{"compound": "SrZnNiO3", "space_group": "Pmc21", "method": "r2SCAN+U", "calculated minimum direct band gap [eV]": 2.02}
{"compound": "Sc3Ga5O12", "space_group": "Ia-3d", "method": "HSE", "calculated minimum direct band gap [eV]": 5.45}
{"compound": "Si3B10C", "space_group": "Cm", "method": "r2SCAN+rVV10", "calculated minimum direct band gap [eV]": 2.31}
{"compound": "AlWO5", "space_group": "C2221", "method": "HSE06+D3", "calculated minimum direct band gap [eV]": 1.51, "ρ [g/cm3]": 6.33}
{"compound": "ScGaTe2Se", "space_group": "C2/m", "method": "r2SCAN+rVV10", "calculated minimum direct band gap [eV]": 0.86}
{"compound": "CsBiTe2", "space_group": "R-3m", "method": "HSE", "calculated minimum direct band gap [eV]": 1.85, "calculated energy gap including spin-orbit interaction [eV]": 0.79}
{"compound": "Sb2SiS5", "space_group": "C2/c", "method": "r2SCAN+rVV10", "calculated minimum direct band gap [eV]": 2.06}
{"compound": "TeSe", "space_group": "P1", "method": "HSE", "calculated minimum direct band gap [eV]": 1.09, "lab value": "Se0.5Te0.5 (alloy, P3121): optical gap = 0.75 eV (approximate, nominal composition, optical absorption)"}
{"compound": "Sr5GeAs2", "space_group": "P21/c", "method": "r²SCAN", "calculated minimum direct band gap [eV]": 0.33}
{"compound": "GaSn2O3(BO3)", "space_group": "Pc", "method": "r2SCAN+rVV10", "calculated minimum direct band gap [eV]": 1.46}
{"compound": "Sb2N2S3F12", "space_group": "C2", "method": "r²SCAN", "calculated minimum direct band gap [eV]": 2.72}
{"compound": "Cs2LaF5", "space_group": "Pnma", "method": "PBE0", "calculated minimum direct band gap [eV]": 8.65, "ρ [g/cm3]": 4.10, "E_hull (compound itself excluded from the hull) [meV per atom]": 39}
{"compound": "Ni3Mo5Cl24", "space_group": "P-31m", "method": "r2SCAN+U+rVV10", "calculated minimum direct band gap [eV]": 1.02}
{"compound": "CuZr2N3", "space_group": "P2/c", "method": "r²SCAN", "calculated minimum direct band gap [eV]": 0.91}
{"compound": "MgCdO2", "space_group": "R-3m", "method": "HSE", "calculated minimum direct band gap [eV]": 3.42}
{"compound": "TlAgHg2Si2O2F12", "space_group": "P1", "method": "HSEsol", "calculated minimum direct band gap [eV]": 1.96, "calculated energy gap including spin-orbit interaction [eV]": 1.83, "ρ [g/cm3]": 7.10, "E_hull (compound itself excluded from the hull) [meV per atom]": 45}
{"compound": "Y2Mn2O5", "space_group": "Pnma", "method": "HSE", "calculated minimum direct band gap [eV]": 3.05, "ρ [g/cm3]": 4.89}
{"compound": "Zn5CoMo6O24", "space_group": "P-4m2", "method": "r2SCAN+U", "calculated minimum direct band gap [eV]": 3.54}
{"compound": "In2HfO5", "space_group": "P21/c", "method": "r²SCAN", "calculated minimum direct band gap [eV]": 2.55}
{"compound": "Ba2ZnSb2", "space_group": "Ibam", "method": "HSEsol", "calculated minimum direct band gap [eV]": 0.93, "calculated energy gap including spin-orbit interaction [eV]": 0.50, "ρ [g/cm3]": 5.56, "E_hull (compound itself excluded from the hull) [meV per atom]": -64}
{"compound": "MgCo2O3", "space_group": "Immm", "method": "r2SCAN+U", "calculated minimum direct band gap [eV]": 2.98}
{"compound": "MgAl2O4", "space_group": "P21/m", "method": "r²SCAN", "calculated minimum direct band gap [eV]": 4.73}
{"compound": "MgCoS2", "space_group": "Pmn21", "method": "r2SCAN+rVV10", "calculated minimum direct band gap [eV]": 0.78}
{"compound": "Na3TbHfO5", "space_group": "P2/c", "method": "r²SCAN", "remark": "4f levels left out", "calculated minimum direct band gap [eV]": 4.80}
{"compound": "FeMoO4", "space_group": "I41md", "method": "HSE", "calculated minimum direct band gap [eV]": 1.62, "ρ [g/cm3]": 5.53, "E_hull (compound itself excluded from the hull) [meV per atom]": 91, "lab value": "FeMoO4 (β (MnMoO4 type, monoclinic), C2/m): density = 4.368 g/cm³ (X-ray density)"}
{"compound": "Al3C2N", "space_group": "P3m1", "method": "r²SCAN", "calculated minimum direct band gap [eV]": 1.97}
{"compound": "Al2TiS4", "space_group": "Pnma", "method": "r2SCAN+rVV10", "calculated minimum direct band gap [eV]": 0.32}
{"compound": "AsTeCl", "space_group": "F-43m", "method": "HSE", "calculated minimum direct band gap [eV]": 1.83}
{"compound": "MnGaVO4(AsO4)", "space_group": "P1", "method": "HSE", "calculated minimum direct band gap [eV]": 3.71, "ρ [g/cm3]": 3.15, "E_hull (compound itself excluded from the hull) [meV per atom]": 37}
{"compound": "CsFeMoO5", "space_group": "Pnma", "method": "HSE", "calculated minimum direct band gap [eV]": 4.20}
{"compound": "Zn3Sc2N4", "space_group": "P-3m1", "method": "r²SCAN", "calculated minimum direct band gap [eV]": 1.79}
{"compound": "Rb7InGe8Te12", "space_group": "R3", "method": "HSE", "calculated minimum direct band gap [eV]": 1.92, "calculated energy gap including spin-orbit interaction [eV]": 1.79}